At the DFT (LDA) level, ordered HgSe<sub>0.5</sub>S<sub>0.5</sub> (#115) (biaxially strained by -3.6% in the (100) plane) shows an E<sub>strained</sub> − E<sub>unstrained</sub> of 17.68 meV atom⁻¹ and an average in-plane normal stress (+ tensile, − compressive) of -2.941 GPa.